Task: estimate the r2SCAN meta-GGA result for Ca2CoO3 (#164).
Answer: max. atomic spin moment m_s 2.650 μ_B